## LaOBiS2, two-dimensional structure, biaxially strained in plane by +2%
GGA-PBEsol results
ionisation energy: 5.45 eV

## BiSb3Se6, sheet
WC results
ionisation energy: 5.66 eV